Relaxed structures from a DFT study of the aqueous cleavage of the Ti-O bond of Ti(OH)3-OTi(OH)3 (a cluster model of TiO2) by HF; 4 further explicit waters

They can include metastable forms and fragments. Learned potentials proposed many of the starting structures.

The reactants' complex (1 F, 15 H, 11 O and 2 Ti atoms, singlet), relaxed in B3LYP-D4 in a continuum of water:
29
pbc="F F F"
O -2.232 2.122 -2.413
Ti -1.628 0.88 -1.23
O -2.974 -0.281 -0.75
O -0.299 -0.13 -1.916
O -1.037 1.766 0.237
Ti -0.046 1.623 1.755
O -0.672 2.769 3.037
O -0.13 -0.132 2.27
O 1.678 2.044 1.444
F 3.174 0.28 0.207
O 1.849 -1.477 1.168
O 0.243 -2.467 -0.616
O -1.847 -1.878 1.227
O 2.178 0.707 -2.179
H -2.068 2.12 -3.369
H -3.918 -0.056 -0.763
H 0.649 0.196 -2.046
H -1.537 2.682 3.47
H -0.85 -0.755 1.947
H 2.3 1.433 0.959
H 1.149 -0.974 1.695
H 2.471 -0.721 0.72
H 1.317 -1.929 0.431
H 0.019 -1.69 -1.19
H 0.491 -3.192 -1.21
H -1.188 -2.31 0.644
H -2.386 -1.347 0.597
H 2.613 0.533 -1.302
H 2.679 0.186 -2.825

The products' complex (1 F, 15 H, 11 O and 2 Ti atoms, singlet), relaxed in B3LYP-D4 in a continuum of water:
29
pbc="F F F"
O 0.281 -0.753 -2.471
Ti -0.098 0.939 -1.967
O 1.281 1.546 -0.944
O -0.305 1.986 -3.462
O -1.648 0.97 -1.003
Ti 0.644 -0.276 2.414
O 1.488 -1.373 1.257
O -1.044 -0.849 2.588
O 0.634 1.4 1.703
F 1.469 -0.263 4.029
O -0.074 -2.627 -0.522
O -2.322 -1.329 0.275
O -1.888 2.43 1.243
O 3.339 -0.053 -0.34
H 0.182 -1.509 -1.836
H 2.108 0.995 -0.824
H 0.448 2.299 -3.989
H 0.965 -1.921 0.604
H -1.626 -1.022 1.796
H 0.885 1.534 0.75
H -2.176 -0.501 -0.254
H -0.98 -2.347 -0.237
H -0.103 -3.588 -0.645
H -1.78 1.581 -0.223
H -3.257 -1.562 0.177
H -1.834 3.39 1.126
H -0.995 2.157 1.56
H 2.778 -0.611 0.247
H 3.628 -0.644 -1.052

An intermediate (1 F, 15 H, 11 O and 2 Ti atoms, singlet), relaxed in B3LYP-D4 in a continuum of water:
29
pbc="F F F"
O 0.812 -2.77 -2.78
Ti 0.275 -1.398 -1.688
O 0.24 0.116 -2.659
O -1.371 -1.739 -0.976
O 1.433 -1.174 -0.306
Ti 2.149 -0.268 1.086
O 2.306 -1.23 2.648
O 2.222 1.584 0.881
O 0.175 0.137 1.844
F 3.918 -0.527 0.642
O 0.8 2.378 -1.3
O -3.149 0.257 -0.833
O -1.3 1.887 0.36
O -1.222 -2.14 1.742
H 0.726 -3.707 -2.538
H 0.455 0.996 -2.247
H -2.078 -1.031 -0.979
H 1.6 -1.211 3.313
H -2.122 -2.124 2.101
H -0.386 -0.687 1.9
H -0.359 0.795 1.327
H 1.101 3.209 -1.695
H -1.615 2.67 0.838
H -3.393 0.618 -1.699
H -2.541 0.927 -0.435
H 1.442 2.153 -0.579
H -0.629 2.217 -0.288
H 1.845 2.165 1.561
H -1.333 -2.102 0.76

An intermediate (1 F, 15 H, 11 O and 2 Ti atoms, singlet), relaxed in B3LYP-D4 in a continuum of water:
29
pbc="F F F"
O -3.341 0.857 1.359
Ti -2.047 0.178 0.217
O -3.174 -0.046 -1.227
O -1.947 -1.597 0.885
O -0.408 -0.089 -0.759
Ti 1.21 -0.772 -0.72
O 1.633 -0.278 1.09
O 2.11 0.657 -1.564
O -1.632 2.263 -0.293
F 1.153 -1.921 -2.204
O 0.88 2.951 -0.83
O 0.411 -2.594 0.286
O 3.212 -1.878 -0.539
O -0.657 0.69 1.915
H 3.558 -2.079 0.345
H -2.849 -0.442 -2.051
H -2.395 -1.808 1.718
H 2.019 -0.918 1.706
H -0.567 1.643 2.066
H -1.98 2.927 0.32
H -0.686 2.524 -0.5
H 1.381 2.149 -1.138
H 0.936 3.587 -1.558
H 0.28 -3.318 -0.346
H -0.511 -2.33 0.59
H -3.203 1.344 2.184
H 3.269 -2.707 -1.041
H 3.078 0.649 -1.6
H 0.266 0.358 1.689

An intermediate (1 F, 15 H, 11 O and 2 Ti atoms, singlet), relaxed in B3LYP-D4 in a continuum of water:
29
pbc="F F F"
O -3.347 0.831 1.413
Ti -2.068 0.152 0.256
O -3.209 -0.051 -1.181
O -1.975 -1.63 0.905
O -0.44 -0.114 -0.739
Ti 1.172 -0.813 -0.719
O 1.61 -0.351 1.094
O 2.073 0.621 -1.557
O -1.64 2.239 -0.234
F 1.105 -1.953 -2.208
O 0.876 2.913 -0.773
O 0.367 -2.644 0.266
O 3.161 -1.944 -0.522
O -0.661 0.633 1.95
H 3.561 -2.235 -1.357
H -2.894 -0.442 -2.011
H -2.414 -1.843 1.742
H 2.016 -1.002 1.684
H -0.557 1.584 2.106
H -1.981 2.9 0.388
H -0.694 2.496 -0.442
H 1.366 2.112 -1.101
H 0.935 3.564 -1.489
H 0.217 -3.352 -0.38
H -0.547 -2.373 0.587
H -3.197 1.312 2.24
H 3.869 -1.503 -0.028
H 3.041 0.603 -1.609
H 0.256 0.29 1.717

The products' complex (1 F, 15 H, 11 O and 2 Ti atoms, singlet), relaxed in B3LYP-D4 in a continuum of water:
29
pbc="F F F"
O 1.871 0.415 -1.547
Ti 0.063 0.973 -2.666
O 0.027 2.325 -1.364
O -1.384 1.495 -3.635
O -0.571 -0.683 -2.06
Ti 0.369 0.048 1.976
O 1.725 0.367 1.054
O -0.678 -1.223 0.558
O 0.523 1.184 3.462
F 0.818 -1.58 2.837
O 1.23 0.988 -4.097
O -1.832 -0.34 3.052
O 0.07 -3.725 1.38
O -0.893 1.469 0.972
H 2.263 -0.433 -1.806
H -0.494 3.116 -1.577
H -1.499 1.569 -4.595
H 1.814 0.398 -0.54
H -0.61 -1.01 -0.413
H 1.267 1.803 3.495
H -1.744 -0.548 3.995
H -0.464 -2.181 0.663
H 2.185 0.907 -3.944
H -1.415 -0.988 -2.429
H -2.275 -1.112 2.667
H 0.801 -4.138 0.897
H 0.499 -3.153 2.052
H -1.128 2.241 1.509
H -0.537 1.819 0.103

The products' complex (1 F, 15 H, 11 O and 2 Ti atoms, singlet), relaxed in B3LYP-D4 in a continuum of water:
29
pbc="F F F"
O 0.477 -0.791 -2.008
Ti 1.21 0.512 -0.785
O 0.814 2.19 -2.605
O 2.939 0.856 -1.44
O 1.479 -0.528 0.498
Ti -1.655 -1.9 1.03
O 0.292 -2.421 1.692
O -2.626 -3.141 1.506
O -2.619 -0.702 -0.101
F -1.602 -0.621 2.422
O 1.301 2.324 0.446
O -0.809 -2.619 -0.757
O -0.076 1.663 2.64
O -0.863 1.159 -0.582
H 0.086 -0.465 -2.833
H -0.079 2.145 -2.979
H 3.683 0.444 -0.976
H 0.89 -1.699 1.279
H -1.08 1.855 0.056
H -3.218 -1.026 -0.79
H -0.308 -1.91 -1.308
H 2.21 2.573 0.676
H 0.829 2.147 1.31
H -0.622 0.854 2.521
H -0.218 -3.385 -0.683
H 1.411 2.074 -3.36
H 0.425 -2.381 2.653
H -1.576 0.454 -0.478
H -0.693 2.34 2.957

The reactants' complex (1 F, 15 H, 11 O and 2 Ti atoms, singlet), relaxed in B3LYP-D4 in a continuum of water:
29
pbc="F F F"
O 0.503 0.437 -2.486
Ti 0.959 1.282 -0.899
O 0.722 3.096 -1.039
O 2.643 0.803 -0.502
O -0.13 0.675 0.395
Ti -1.846 0.272 0.852
O -2.527 -0.783 -0.468
O -2.82 1.791 1.004
O -1.859 -0.613 2.45
F -0.742 -3.088 2.273
O 0.798 -2.925 0.461
O -1.733 4.01 -0.11
O 2.887 -1.284 1.219
O -0.455 -2.031 -1.77
H -0.15 0.839 -3.083
H 1.434 3.744 -1.168
H 2.825 0.067 0.141
H -1.891 -1.342 -0.98
H -2.468 2.64 0.615
H -1.498 -1.529 2.474
H -0.069 -3.005 1.469
H 0.374 -2.573 -0.366
H 1.538 -2.315 0.695
H -1.57 4.707 0.544
H -0.838 3.741 -0.425
H 2.762 -1.004 2.141
H 3.737 -1.753 1.213
H -0.525 -2.656 -2.508
H -0.063 -1.202 -2.141

The reactants' complex (1 F, 15 H, 11 O and 2 Ti atoms, singlet), relaxed in B3LYP-D4 in a continuum of water:
29
pbc="F F F"
O -1.065 0.653 2.077
Ti 0.28 1.15 0.883
O 1.66 1.564 2.59
O 1.202 -0.738 1.258
O -0.516 0.66 -0.627
Ti -0.421 -0.477 -2.107
O 1.345 0.192 -2.42
O -1.087 -0.293 -3.81
O -0.087 -2.209 -1.799
F -0.046 -2.816 0.669
O -2.361 -1.574 1.06
O 0.107 2.98 0.803
O 2.168 1.276 -0.211
O -2.546 -0.779 -1.475
H -0.944 0.741 3.035
H 1.875 0.795 3.143
H 2.086 -0.836 0.874
H 1.912 -0.228 -3.085
H -1.406 0.547 -4.177
H -0.047 -2.53 -0.837
H 0.688 -1.595 1.035
H -2.006 -0.765 1.499
H -1.552 -2.135 0.953
H 1.411 2.275 3.203
H 0.464 3.613 1.444
H 1.99 0.885 -1.128
H 2.475 2.185 -0.352
H -2.564 -1.082 -0.516
H -3.015 -1.459 -1.983
